First-principles data

Formula  Space group  Method  Remark  Energy of mixing from KTlCdSiS4 and KRbCdSiS4 in the I222 structure [meV/atom]
K2RbTlCd2Si2S8  P222  DFT (PBEsol)  doubtful: the cell and its end members may not have kept one structure  1.458